Relaxed structures from a DFT study of interstitial Li at the intrinsic stacking fault on (111) in InP (F-43m)

They can include metastable forms, forms that only their symmetry keeps from distorting, and reference structures, such as a clean host or a free molecule. Many lattices were held, and may come from another functional. Learned potentials proposed many of the starting structures, and made any amorphous part.

A periodic cell with the fault and a point defect at one site (96 In, 1 Li and 96 P atoms, charge +1), relaxed in r2SCAN:
193
Lattice="12.6145 -7.283 0 0 14.566 0 0 0 27.4822" pbc="T T T"
In 4.206 -0.003 0
In 8.418 -0.003 0.005
In 2.1 3.644 0
In 6.311 3.645 0
In 4.206 7.292 0.005
In 12.608 7.28 0.005
P 12.613 -7.283 2.575
P 6.31 -3.64 2.566
P 10.513 -3.641 2.565
P 4.206 0.001 2.571
P 8.414 0 2.575
P 2.104 3.643 2.571
P 6.309 3.643 2.571
P 10.514 3.642 2.566
P 0.002 7.285 2.566
P 4.206 7.288 2.575
P 8.411 7.285 2.566
P 2.103 10.926 2.566
In 8.411 -4.854 3.424
In 2.104 -1.213 3.425
In 6.309 -1.213 3.425
In 10.518 -1.214 3.425
In 0 2.43 3.425
In 4.207 2.429 3.427
In 8.412 2.43 3.425
In 2.103 6.071 3.425
In 6.309 6.071 3.425
In 10.51 6.068 3.425
In 0.002 9.712 3.424
In 4.206 9.717 3.425
P 8.411 -4.854 6
P 2.104 -1.212 6
P 6.308 -1.212 6
P 10.516 -1.215 6
P 0.002 2.429 6
P 4.206 2.429 6.002
P 8.41 2.429 6
P 2.104 6.069 6
P 6.308 6.069 6
P 10.51 6.068 6
P 0.001 9.712 6
P 4.206 9.715 6
In 8.411 -2.425 6.849
In 10.512 1.214 6.849
In 2.106 8.497 6.849
In 6.307 8.497 6.849
In 0 12.141 6.85
In 10.515 -6.07 6.85
In 4.206 -2.424 6.856
In 2.104 1.215 6.854
In 6.308 1.215 6.855
In 0.003 4.855 6.856
In 4.206 4.857 6.855
In 8.408 4.855 6.856
P 10.517 -6.071 9.427
P 4.205 -2.426 9.434
P 8.408 -2.422 9.426
P 2.104 1.215 9.433
P 6.305 1.215 9.434
P 10.507 1.213 9.426
P 0.001 4.855 9.434
P 4.205 4.854 9.434
P 8.408 4.855 9.434
P 2.106 8.493 9.426
P 6.304 8.493 9.426
P 0.001 12.144 9.427
In 10.507 -3.642 10.275
In 0.005 0.003 10.293
In 4.205 0.002 10.291
In 8.406 0.003 10.292
In 12.613 0.005 10.274
In 2.104 3.641 10.291
In 6.306 3.641 10.291
In 10.516 3.642 10.276
In 4.205 7.279 10.292
In 8.412 7.287 10.276
In 2.099 10.921 10.275
In 6.31 10.921 10.275
P 10.498 -3.645 12.859
P 0.006 0.004 12.883
P 4.202 0 12.883
P 8.4 0.004 12.881
P 12.609 0.011 12.859
P 2.101 3.64 12.883
P 6.303 3.639 12.883
P 10.52 3.639 12.861
P 4.203 7.273 12.882
P 8.412 7.291 12.861
P 2.092 10.914 12.859
P 6.313 10.914 12.859
In 10.513 -6.068 13.726
In 8.403 -2.427 13.725
In 12.599 -2.421 13.678
In 2.105 1.215 13.748
In 6.301 1.215 13.745
In 10.507 1.216 13.725
In 4.202 4.849 13.746
In 8.418 4.861 13.683
In 2.1 8.491 13.725
In 6.307 8.491 13.725
In 0.002 12.139 13.725
In 4.203 12.121 13.678
P 10.53 -6.06 16.311
P 8.384 -2.417 16.31
P 12.508 -2.372 16.268
P 2.141 1.236 16.35
P 6.263 1.23 16.347
P 10.488 1.227 16.31
P 4.197 4.808 16.348
P 8.493 4.904 16.274
P 2.099 8.469 16.31
P 6.306 8.469 16.31
P 4.2 12.018 16.268
P 0.017 12.149 16.311
In 4.204 -0.186 17.11
In 1.941 3.734 17.109
In 6.445 3.72 17.12
In 10.465 -3.645 17.186
In 0.015 0.009 17.183
In 8.391 0.008 17.182
In 12.59 0.035 17.185
In 10.547 3.642 17.185
In 4.203 7.262 17.182
In 8.427 7.313 17.185
In 2.076 10.885 17.186
In 6.325 10.886 17.185
Li 4.166 2.406 18.023
P 4.202 0.039 19.716
P 2.135 3.62 19.716
P 6.271 3.62 19.723
P 6.304 -3.637 19.754
P 10.516 -3.643 19.754
P 8.411 -0.002 19.75
P 10.506 3.639 19.753
P 0.002 7.278 19.753
P 4.203 7.285 19.75
P 8.405 7.279 19.753
P 12.61 7.28 19.751
P 2.103 10.928 19.754
In 8.409 -4.856 20.62
In 2.103 -1.204 20.602
In 6.302 -1.203 20.602
In 10.513 -1.216 20.616
In 0.01 2.423 20.602
In 8.399 2.423 20.604
In 12.613 2.427 20.62
In 2.109 6.06 20.602
In 6.298 6.062 20.604
In 10.508 6.067 20.617
In 4.204 9.712 20.616
In 4.204 2.428 20.791
P 8.409 -4.855 23.187
P 2.107 -1.215 23.175
P 6.302 -1.215 23.175
P 10.511 -1.213 23.185
P 0.001 2.433 23.175
P 8.408 2.432 23.176
P 2.099 6.065 23.174
P 6.31 6.066 23.176
P 10.513 6.07 23.186
P -0.001 9.71 23.187
P 4.205 9.71 23.185
P 4.203 2.427 23.3
In 10.513 -6.068 24.042
In 8.408 -2.427 24.042
In 12.612 -2.426 24.049
In 10.51 1.215 24.044
In 8.411 4.857 24.05
In 2.102 8.495 24.042
In 6.307 8.495 24.044
In 0.001 12.139 24.043
In 4.205 12.136 24.049
In 2.068 1.194 24.072
In 6.339 1.195 24.072
In 4.204 4.893 24.072
P 10.514 -6.068 26.614
P 4.206 -2.428 26.618
P 8.409 -2.426 26.614
P 2.098 1.211 26.636
P 6.313 1.212 26.636
P 10.512 1.215 26.615
P 0 4.857 26.618
P 4.205 4.863 26.636
P 8.411 4.857 26.618
P 2.104 8.496 26.614
P 6.308 8.496 26.615
P 0.002 12.14 26.614
In 6.31 -3.642 27.475
In 10.511 -3.641 27.474
In 10.515 3.642 27.475
In 0.001 7.286 27.475
In 8.411 7.286 27.475
In 2.102 10.924 27.474

A periodic cell with the fault and a point defect at one site (96 In, 1 Li and 96 P atoms, charge +1), relaxed in r2SCAN:
193
Lattice="12.6145 -7.283 0 0 14.566 0 0 0 27.4822" pbc="T T T"
P 6.308 -3.639 2.571
P 10.513 -3.641 2.571
P 0.001 0.002 2.567
P 4.205 0.002 2.571
P 8.409 0.002 2.566
P 2.103 3.643 2.571
P 6.307 3.643 2.571
P 10.511 3.642 2.571
P 0.001 7.284 2.571
P 4.205 7.284 2.566
P 8.408 7.284 2.571
P 2.102 10.927 2.571
In 8.41 -4.854 3.42
In 2.102 -1.21 3.421
In 6.308 -1.21 3.421
In 10.511 -1.211 3.416
In 0.002 2.428 3.421
In 4.205 2.429 3.422
In 8.408 2.428 3.421
In 2.105 6.07 3.421
In 6.305 6.07 3.421
In 10.514 6.072 3.417
In 0 9.712 3.42
In 4.205 9.71 3.416
P 8.41 -4.855 6
P 2.101 -1.211 6.003
P 6.309 -1.211 6.003
P 10.506 -1.21 5.995
P 0.002 2.425 6.003
P 4.205 2.428 6.004
P 8.408 2.425 6.003
P 2.106 6.069 6.003
P 6.304 6.069 6.003
P 10.518 6.073 5.995
P 0 9.711 6
P 4.205 9.703 5.995
In 12.609 -2.424 6.829
In 8.415 4.858 6.83
In 4.205 12.132 6.829
In 10.511 -6.068 6.851
In 8.409 -2.429 6.851
In 2.105 1.216 6.857
In 6.305 1.215 6.857
In 10.514 1.215 6.851
In 4.205 4.852 6.857
In 2.101 8.498 6.851
In 6.309 8.498 6.851
In 0 12.137 6.851
P 10.518 -6.067 9.43
P 8.403 -2.425 9.43
P 12.569 -2.403 9.413
P 2.114 1.22 9.448
P 6.295 1.219 9.448
P 10.505 1.216 9.43
P 4.204 4.841 9.448
P 8.453 4.879 9.414
P 2.102 8.489 9.43
P 6.306 8.488 9.43
P 0.006 12.141 9.43
P 4.205 12.086 9.412
In 4.205 -0.082 10.245
In 2.032 3.681 10.245
In 6.375 3.68 10.246
In 10.494 -3.647 10.297
In 0.002 0 10.292
In 8.407 0 10.293
In 12.609 0.016 10.297
In 10.529 3.636 10.297
In 4.204 7.279 10.293
In 8.414 7.299 10.297
In 2.09 10.91 10.297
In 6.32 10.91 10.297
Li 4.203 2.427 12.021
P 10.52 -3.655 12.878
P 6.311 -3.63 12.878
P 4.204 0.027 12.871
P 8.434 -0.017 12.875
P 2.126 3.626 12.871
P 6.281 3.625 12.872
P 10.502 3.628 12.878
P 0.013 7.279 12.878
P 4.204 7.31 12.875
P 8.394 7.278 12.878
P 12.589 7.267 12.875
P 2.096 10.936 12.878
In 12.605 -2.425 13.75
In 4.203 12.128 13.75
In 8.422 -2.438 13.755
In 2.038 1.176 13.798
In 6.368 1.175 13.798
In 10.524 1.204 13.755
In 12.599 4.845 13.755
In 4.203 4.927 13.798
In 8.415 4.857 13.75
In 2.101 8.51 13.755
In 6.306 8.51 13.755
In 10.497 8.486 13.755
P 4.204 -2.426 16.321
P 8.412 -2.43 16.329
P 10.514 1.21 16.329
P 0.002 4.852 16.322
P 8.406 4.852 16.322
P 12.611 4.853 16.329
P 2.102 8.498 16.329
P 6.306 8.498 16.329
P 10.509 8.493 16.329
P 2.097 1.21 16.354
P 6.312 1.209 16.354
P 4.204 4.86 16.354
In 6.308 -3.641 17.189
In 10.512 -3.646 17.189
In 4.204 -0.008 17.2
In 8.422 -0.009 17.202
In 2.096 3.644 17.2
In 6.312 3.644 17.2
In 10.51 3.637 17.189
In 0.002 7.282 17.189
In 4.204 7.296 17.202
In 8.406 7.282 17.189
In 12.602 7.275 17.202
In 2.1 10.926 17.189
P 6.305 -3.641 19.758
P 10.513 -3.642 19.758
P 4.204 -0.002 19.765
P 8.411 -0.002 19.768
P 2.1 3.641 19.765
P 6.307 3.641 19.765
P 10.509 3.641 19.758
P 0 7.28 19.758
P 4.204 7.285 19.768
P 8.408 7.28 19.758
P 12.611 7.281 19.767
P 2.102 10.925 19.758
In 8.409 -4.856 20.615
In 12.612 -4.856 20.623
In 6.308 -1.216 20.623
In 10.514 -1.216 20.623
In 4.204 2.427 20.622
In 8.411 2.427 20.623
In 2.101 6.07 20.624
In 6.307 6.07 20.623
In 10.509 6.067 20.623
In -0.001 9.71 20.615
In 4.204 9.713 20.623
In 2.1 13.35 20.623
P 8.409 -4.855 23.187
P 12.613 -4.855 23.194
P 2.101 -1.214 23.194
P 6.306 -1.214 23.194
P 10.512 -1.214 23.193
P 4.204 2.428 23.192
P 8.409 2.428 23.194
P 2.101 6.07 23.194
P 6.306 6.07 23.194
P 10.51 6.069 23.193
P -0.001 9.711 23.188
P 4.204 9.713 23.194
In 10.51 -6.068 24.048
In 8.409 -2.428 24.048
In 2.102 1.214 24.049
In 6.306 1.214 24.049
In 10.513 1.215 24.048
In 4.204 4.856 24.049
In 12.613 4.855 24.048
In 2.101 8.499 24.048
In 6.307 8.499 24.048
In 4.204 -2.426 24.05
In 0 4.856 24.05
In 8.408 4.856 24.05
P 10.511 -6.068 26.622
P 4.204 -2.425 26.624
P 8.41 -2.427 26.622
P 2.102 1.216 26.622
P 6.306 1.216 26.622
P 10.513 1.215 26.622
P 0 4.857 26.624
P 4.204 4.856 26.622
P 8.409 4.857 26.624
P 12.613 4.856 26.622
P 2.102 8.5 26.622
P 6.307 8.5 26.622
In 6.307 -3.639 27.476
In 10.512 -3.641 27.476
In 0 0.002 27.472
In 4.204 0.002 27.476
In 8.409 0.002 27.472
In 2.102 3.643 27.476
In 6.307 3.643 27.476
In 10.511 3.643 27.476
In 0.001 7.285 27.476
In 4.204 7.285 27.472
In 8.408 7.285 27.476
In 2.102 10.927 27.476

A periodic cell with the fault and a point defect at one site (96 In, 1 Li and 96 P atoms, charge +1), relaxed in r2SCAN:
193
Lattice="12.6145 -7.283 0 0 14.566 0 0 0 27.4822" pbc="T T T"
P 6.313 -3.642 2.553
P 10.515 -3.638 2.553
P 0.003 0.002 2.555
P 4.21 0.003 2.568
P 8.417 0.001 2.555
P 2.108 3.645 2.568
P 6.313 3.644 2.568
P 10.52 3.646 2.554
P 0.002 7.287 2.553
P 4.21 7.289 2.555
P 8.417 7.287 2.554
P 2.107 10.924 2.553
In 8.415 -4.852 3.407
In 12.613 -4.854 3.4
In 6.318 -1.216 3.4
In 10.519 -1.212 3.408
In 4.21 2.431 3.407
In 8.422 2.428 3.4
In 2.106 6.08 3.4
In 6.314 6.079 3.4
In 10.516 6.071 3.408
In 0.005 9.713 3.407
In 4.21 9.716 3.408
In 2.103 13.35 3.4
P 8.415 -4.853 5.987
P 12.598 -4.845 5.982
P 6.318 -1.233 5.981
P 10.518 -1.212 5.989
P 4.21 2.43 6.027
P 8.437 2.438 5.981
P 2.091 6.087 5.981
P 6.33 6.087 5.981
P 10.517 6.071 5.988
P 0.005 9.713 5.987
P 4.21 9.714 5.989
P 2.103 13.332 5.982
In 4.211 -2.428 6.848
In 8.425 -2.432 6.849
In 2.049 1.182 6.808
In 6.372 1.183 6.808
In 10.529 1.211 6.849
In 0.003 4.86 6.848
In 4.211 4.926 6.808
In 8.419 4.86 6.848
In 12.61 4.851 6.849
In 2.107 8.512 6.849
In 6.314 8.512 6.849
In 10.506 8.494 6.849
Li 4.207 2.429 8.602
P 10.526 -6.056 9.425
P 8.402 -2.423 9.424
P 12.596 -2.411 9.423
P 2.127 1.227 9.426
P 6.293 1.227 9.425
P 10.509 1.227 9.425
P 4.21 4.836 9.425
P 8.44 4.872 9.423
P 2.103 8.487 9.424
P 6.318 8.487 9.425
P 0.019 12.143 9.425
P 4.21 12.113 9.423
In 10.503 -3.632 10.303
In 4.21 -0.07 10.35
In 8.426 -0.004 10.303
In 12.607 0.012 10.303
In 2.045 3.681 10.35
In 6.375 3.68 10.348
In 10.532 3.651 10.303
In 4.21 7.299 10.303
In 8.428 7.295 10.303
In 12.609 7.279 10.304
In 2.107 10.912 10.303
In 6.314 10.911 10.303
P 6.312 -3.642 12.877
P 10.515 -3.637 12.877
P 0.007 0.004 12.874
P 4.21 -0.004 12.905
P 8.413 0.004 12.874
P 2.102 3.647 12.905
P 6.318 3.647 12.903
P 10.52 3.646 12.877
P 0.002 7.287 12.877
P 4.21 7.283 12.874
P 8.418 7.287 12.877
P 2.108 10.924 12.877
In 10.517 -6.063 13.744
In 8.412 -2.427 13.743
In 10.517 1.22 13.743
In 2.105 8.498 13.743
In 6.315 8.498 13.743
In 0.008 12.139 13.744
In 12.606 -2.417 13.755
In 2.101 1.213 13.754
In 6.318 1.213 13.753
In 4.21 4.865 13.753
In 8.428 4.865 13.754
In 4.21 12.126 13.755
P 10.519 -6.066 16.318
P 4.21 -2.428 16.326
P 8.413 -2.424 16.318
P 2.107 1.217 16.326
P 6.313 1.216 16.324
P 10.516 1.217 16.318
P 0.002 4.86 16.327
P 4.21 4.859 16.324
P 8.417 4.86 16.326
P 2.108 8.498 16.318
P 6.312 8.498 16.318
P 0.006 12.142 16.318
In 6.314 -3.641 17.179
In 10.514 -3.639 17.179
In 0.004 0.002 17.181
In 4.21 0.001 17.18
In 8.417 0.002 17.181
In 2.106 3.646 17.18
In 6.314 3.645 17.18
In 10.52 3.644 17.179
In 0.004 7.289 17.179
In 4.21 7.288 17.181
In 8.416 7.288 17.179
In 2.106 10.925 17.179
P 6.313 -3.639 19.75
P 10.516 -3.639 19.75
P 10.517 3.644 19.749
P 0.005 7.287 19.75
P 8.414 7.287 19.749
P 2.106 10.928 19.75
P 0.004 0.003 19.751
P 4.21 0.003 19.75
P 8.415 0.003 19.751
P 2.107 3.645 19.751
P 6.312 3.645 19.75
P 4.209 7.287 19.751
In 8.415 -4.852 20.607
In 2.107 -1.211 20.606
In 6.312 -1.211 20.606
In 10.518 -1.211 20.606
In 0.005 2.431 20.606
In 4.21 2.431 20.606
In 8.415 2.431 20.605
In 2.107 6.073 20.606
In 6.312 6.073 20.605
In 10.515 6.072 20.606
In 0.005 9.714 20.607
In 4.21 9.716 20.606
P 8.414 -4.852 23.18
P 2.107 -1.21 23.18
P 6.312 -1.21 23.18
P 10.518 -1.212 23.18
P 0.005 2.43 23.18
P 4.209 2.431 23.18
P 8.413 2.43 23.18
P 2.107 6.072 23.18
P 6.311 6.072 23.18
P 10.514 6.071 23.18
P 0.004 9.714 23.18
P 4.209 9.716 23.18
In 10.517 -6.067 24.031
In 4.209 -2.423 24.035
In 8.414 -2.424 24.031
In 2.107 1.217 24.034
In 6.311 1.217 24.034
In 10.516 1.216 24.031
In 0.006 4.857 24.034
In 4.209 4.858 24.034
In 8.412 4.857 24.034
In 2.107 8.5 24.031
In 6.311 8.5 24.031
In 0.004 12.142 24.031
P 10.517 -6.066 26.607
P 4.21 -2.421 26.612
P 8.415 -2.424 26.607
P 2.108 1.217 26.612
P 6.312 1.217 26.612
P 10.517 1.217 26.607
P 0.008 4.857 26.612
P 4.21 4.858 26.612
P 8.411 4.857 26.612
P 2.107 8.5 26.607
P 6.312 8.5 26.607
P 0.005 12.141 26.607
In 6.313 -3.639 27.457
In 10.517 -3.638 27.457
In 0.004 0.003 27.457
In 4.21 0.006 27.465
In 8.416 0.003 27.457
In 2.11 3.643 27.465
In 6.309 3.643 27.465
In 10.518 3.645 27.457
In 0.005 7.287 27.457
In 4.21 7.288 27.457
In 8.415 7.286 27.457
In 2.108 10.927 27.457

A periodic cell with the fault and a point defect at one site (96 In, 1 Li and 96 P atoms, charge +1), relaxed in r2SCAN:
193
Lattice="12.6145 -7.283 0 0 14.566 0 0 0 27.4822" pbc="T T T"
In 6.307 -3.641 0
In 10.513 -3.641 0
In 0 0 0.002
In 4.205 0 -0.001
In 8.41 0 0.002
In 2.102 3.642 -0.001
In 6.308 3.642 -0.001
In 10.511 3.642 0
In 0.001 7.282 0
In 4.205 7.283 0.002
In 8.409 7.282 0
In 2.103 10.926 0
P 6.307 -3.64 2.573
P 10.514 -3.642 2.574
P 0.001 0 2.576
P 4.206 0 2.573
P 8.41 0 2.576
P 2.103 3.641 2.574
P 6.308 3.641 2.574
P 10.512 3.641 2.573
P 0.002 7.281 2.574
P 4.206 7.283 2.576
P 8.41 7.281 2.573
P 2.104 10.926 2.573
In 8.41 -4.856 3.422
In 2.104 -1.213 3.428
In 6.308 -1.213 3.428
In 10.514 -1.215 3.427
In 0.002 2.428 3.428
In 4.206 2.428 3.427
In 8.41 2.428 3.428
In 2.104 6.068 3.428
In 6.308 6.068 3.428
In 10.512 6.068 3.427
In 0.001 9.71 3.421
In 4.206 9.711 3.427
P 8.41 -4.856 5.997
P 2.103 -1.213 6.006
P 6.308 -1.213 6.006
P 10.515 -1.215 6.004
P 0.001 2.427 6.006
P 4.205 2.427 6.006
P 8.41 2.427 6.006
P 2.103 6.069 6.006
P 6.307 6.068 6.006
P 10.511 6.067 6.004
P 0.001 9.71 5.997
P 4.206 9.713 6.004
In 10.511 -6.069 6.85
In 8.411 -2.43 6.85
In 10.515 1.214 6.85
In 2.102 8.499 6.85
In 6.309 8.498 6.85
In 0 12.136 6.85
In 4.205 -2.426 6.858
In 2.103 1.214 6.857
In 6.307 1.214 6.857
In 0.002 4.854 6.858
In 4.205 4.855 6.857
In 8.408 4.854 6.858
P 4.204 -2.426 9.439
P 8.41 -2.433 9.427
P 2.103 1.214 9.44
P 6.305 1.214 9.44
P 10.517 1.215 9.427
P 12.613 4.849 9.427
P 0.002 4.854 9.439
P 4.204 4.854 9.44
P 8.407 4.854 9.438
P 2.098 8.5 9.428
P 6.311 8.5 9.428
P 10.506 8.498 9.428
In 6.307 -3.641 10.288
In 10.512 -3.643 10.288
In 4.204 0 10.296
In 8.416 -0.004 10.265
In 2.102 3.641 10.296
In 6.306 3.641 10.296
In 10.51 3.64 10.288
In 0 7.283 10.288
In 4.204 7.291 10.265
In 8.408 7.283 10.288
In 12.607 7.279 10.265
In 2.101 10.925 10.288
P 6.305 -3.634 12.873
P 10.517 -3.646 12.873
P 4.203 0.015 12.894
P 8.455 -0.028 12.854
P 2.113 3.634 12.894
P 6.292 3.634 12.893
P 10.503 3.637 12.873
P 0.005 7.279 12.873
P 4.203 7.338 12.854
P 8.401 7.279 12.873
P 12.565 7.255 12.854
P 2.1 10.932 12.873
In 4.202 -2.425 13.736
In 8.413 -2.446 13.74
In 2.026 1.171 13.685
In 6.38 1.171 13.685
In 10.528 1.218 13.74
In 12.606 4.837 13.74
In 0 4.853 13.736
In 4.203 4.94 13.685
In 8.405 4.854 13.736
In 2.087 8.511 13.74
In 6.318 8.511 13.74
In 10.491 8.501 13.74
Li 4.204 2.43 15.421
P 10.519 -6.059 16.32
P 8.393 -2.425 16.32
P 12.586 -2.412 16.317
P 2.125 1.23 16.31
P 6.28 1.229 16.31
P 10.5 1.224 16.32
P 4.203 4.828 16.309
P 8.433 4.871 16.318
P 2.095 8.484 16.32
P 6.31 8.484 16.32
P 0.011 12.141 16.32
P 4.202 12.11 16.318
In 10.495 -3.635 17.193
In 4.202 -0.069 17.231
In 8.413 -0.003 17.187
In 12.6 0.009 17.193
In 10.524 3.648 17.193
In 2.039 3.679 17.231
In 6.366 3.678 17.232
In 4.203 7.291 17.188
In 8.42 7.292 17.193
In 12.607 7.28 17.187
In 2.099 10.909 17.193
In 6.306 10.909 17.193
P 10.505 -3.638 19.761
P 0.006 0.005 19.754
P 4.203 -0.004 19.783
P 8.399 0.005 19.754
P 12.607 0.003 19.761
P 2.096 3.644 19.783
P 6.309 3.644 19.783
P 10.514 3.645 19.761
P 4.202 7.273 19.755
P 8.412 7.286 19.761
P 2.1 10.919 19.761
P 6.305 10.919 19.761
In 8.408 -4.855 20.628
In 12.601 -4.855 20.631
In 6.311 -1.224 20.63
In 10.505 -1.211 20.621
In 4.203 2.428 20.629
In 8.419 2.428 20.63
In 12.612 2.428 20.629
In 2.094 6.079 20.631
In 6.311 6.08 20.63
In 10.515 6.072 20.621
In 4.203 9.705 20.621
In 2.095 13.342 20.63
P 8.409 -4.855 23.197
P 12.611 -4.856 23.198
P 6.307 -1.215 23.197
P 10.508 -1.212 23.191
P 4.204 2.428 23.197
P 8.41 2.427 23.197
P 2.101 6.071 23.198
P 6.307 6.071 23.198
P 10.514 6.071 23.191
P -0.001 9.711 23.197
P 4.204 9.707 23.191
P 2.1 13.351 23.197
In 8.41 -2.428 24.057
In 12.611 -2.426 24.052
In 2.101 1.214 24.055
In 6.308 1.213 24.055
In 10.513 1.213 24.057
In 4.204 4.856 24.055
In 8.412 4.857 24.052
In 12.613 4.855 24.057
In 2.102 8.498 24.057
In 6.307 8.498 24.057
In 10.51 8.496 24.057
In 4.204 12.135 24.052
P 10.512 -6.07 26.628
P 4.205 -2.428 26.623
P 8.41 -2.428 26.628
P 2.102 1.214 26.626
P 6.308 1.214 26.626
P 10.512 1.213 26.628
P 0 4.855 26.623
P 4.205 4.856 26.626
P 8.41 4.855 26.623
P 2.103 8.497 26.628
P 6.307 8.497 26.628
P 0 12.139 26.628

A periodic cell with the fault and a point defect at one site (96 In, 1 Li and 96 P atoms, charge +1), relaxed in r2SCAN:
193
Lattice="12.6145 -7.283 0 0 14.566 0 0 0 27.4822" pbc="T T T"
In 6.315 -3.64 -0.001
In 8.417 0.002 -0.001
In 10.516 3.643 -0.001
In 0.006 7.288 -0.001
In 4.211 7.288 -0.001
In 8.413 7.285 -0.001
P 6.313 -3.639 2.569
P 10.517 -3.638 2.566
P 0.005 0.003 2.567
P 4.21 0.003 2.567
P 8.415 0.002 2.569
P 2.107 3.644 2.567
P 6.312 3.644 2.566
P 10.516 3.644 2.569
P 0.005 7.287 2.569
P 4.209 7.287 2.569
P 8.414 7.285 2.569
P 2.107 10.927 2.566
In 8.416 -4.853 3.424
In 2.107 -1.211 3.423
In 6.312 -1.211 3.424
In 10.518 -1.211 3.424
In 0.005 2.431 3.423
In 4.21 2.431 3.423
In 8.414 2.43 3.424
In 2.107 6.072 3.424
In 6.311 6.071 3.424
In 10.517 6.072 3.424
In 0.005 9.715 3.424
In 4.21 9.715 3.424
P 8.416 -4.853 5.998
P 2.107 -1.21 5.998
P 6.312 -1.21 5.997
P 10.519 -1.211 5.998
P 0.005 2.431 5.998
P 4.209 2.431 5.998
P 8.413 2.43 5.998
P 2.107 6.072 5.997
P 6.31 6.072 5.998
P 10.517 6.073 5.997
P 0.005 9.716 5.998
P 4.21 9.716 5.998
In 8.415 -2.424 6.848
In 10.517 1.217 6.848
In 8.414 4.858 6.848
In 2.108 8.501 6.848
In 6.312 8.5 6.848
In 10.518 -6.067 6.852
In 4.21 -2.423 6.852
In 2.107 1.217 6.851
In 6.311 1.216 6.853
In 0.007 4.858 6.852
In 4.208 4.858 6.853
In 0.005 12.143 6.852
P 10.518 -6.067 9.429
P 4.21 -2.422 9.429
P 8.414 -2.425 9.423
P 2.107 1.217 9.43
P 6.31 1.215 9.43
P 10.517 1.217 9.423
P 0.007 4.858 9.429
P 4.207 4.858 9.43
P 8.414 4.858 9.423
P 2.107 8.5 9.423
P 6.312 8.5 9.423
P 0.004 12.143 9.429
In 6.314 -3.639 10.279
In 10.516 -3.638 10.278
In 0.007 0.004 10.288
In 4.208 0.004 10.288
In 8.416 0.002 10.279
In 2.107 3.642 10.288
In 6.313 3.645 10.278
In 10.516 3.644 10.278
In 0.005 7.288 10.279
In 4.21 7.288 10.279
In 8.413 7.285 10.278
In 2.107 10.926 10.278
P 6.315 -3.64 12.863
P 10.514 -3.637 12.863
P 0.004 0.002 12.879
P 4.21 0.002 12.88
P 8.417 0.001 12.863
P 2.107 3.645 12.88
P 6.315 3.646 12.863
P 10.513 3.642 12.863
P 0.005 7.289 12.863
P 4.209 7.289 12.863
P 8.411 7.284 12.863
P 2.107 10.923 12.863
In 10.508 -6.063 13.711
In 8.413 -2.424 13.721
In 12.612 -2.42 13.711
In 2.107 1.216 13.717
In 6.32 1.22 13.712
In 10.517 1.216 13.72
In 4.216 4.863 13.712
In 8.415 4.859 13.721
In 2.107 8.498 13.721
In 6.312 8.499 13.72
In 0.003 12.132 13.711
In 4.21 12.132 13.711
P 10.495 -6.058 16.299
P 8.414 -2.425 16.307
P 12.601 -2.411 16.299
P 2.106 1.215 16.343
P 6.334 1.225 16.299
P 10.517 1.216 16.306
P 4.228 4.872 16.299
P 8.414 4.858 16.307
P 2.107 8.499 16.307
P 6.312 8.499 16.306
P 0.001 12.117 16.299
P 4.213 12.117 16.299
In 4.269 -0.032 17.121
In 2.107 3.711 17.121
In 12.559 7.251 17.121
In 6.322 -3.646 17.165
In 10.513 -3.637 17.166
In 8.425 -0.002 17.166
In 6.316 3.646 17.166
In 10.507 3.637 17.165
In 0.004 7.297 17.165
In 4.211 7.297 17.166
In 8.404 7.281 17.166
In 2.107 10.922 17.166
Li 2.103 1.214 18.911
P 6.298 -3.638 19.741
P 10.491 -3.625 19.741
P 0.023 0.012 19.74
P 4.19 0.012 19.739
P 8.405 0.012 19.741
P 2.106 3.621 19.739
P 10.53 3.646 19.741
P 6.337 3.658 19.741
P 0 7.272 19.741
P 4.213 7.272 19.741
P 8.423 7.295 19.741
P 2.107 10.897 19.741
In 8.399 -4.848 20.616
In 6.322 -1.218 20.615
In 10.504 -1.201 20.616
In 8.429 2.435 20.616
In 2.106 6.083 20.615
In 6.324 6.081 20.616
In 10.505 6.065 20.616
In 0.002 9.697 20.616
In 4.212 9.696 20.616
In 12.556 -4.818 20.66
In 4.271 2.465 20.658
In 2.107 13.282 20.659
P 8.41 -4.85 23.185
P 2.107 -1.218 23.21
P 6.305 -1.207 23.182
P 10.513 -1.209 23.185
P 0 2.433 23.211
P 4.215 2.433 23.21
P 8.419 2.433 23.184
P 2.107 6.063 23.182
P 6.317 6.074 23.185
P 10.524 6.076 23.182
P 0.006 9.707 23.184
P 4.21 9.707 23.184
In 8.411 -2.423 24.046
In 8.418 4.86 24.046
In 2.108 8.494 24.046
In 2.108 1.216 24.053
In 6.325 1.216 24.056
In 10.518 1.216 24.052
In -0.001 4.869 24.056
In 4.216 4.868 24.056
In 6.313 8.499 24.052
In 10.505 8.499 24.057
In -0.001 12.13 24.056
In 4.216 12.13 24.056
P 10.515 -6.067 26.623
P 4.212 -2.427 26.623
P 8.413 -2.423 26.615
P 2.108 1.217 26.62
P 6.315 1.216 26.622
P 10.518 1.217 26.621
P 0.005 4.86 26.623
P 4.211 4.86 26.622
P 8.417 4.859 26.616
P 2.108 8.497 26.615
P 6.313 8.5 26.621
P 0.004 12.139 26.623
In 10.515 -3.637 27.477
In 0.005 0.002 27.479
In 4.212 0.002 27.479
In 2.108 3.646 27.479
In 6.315 3.646 27.477
In 2.108 10.924 27.477
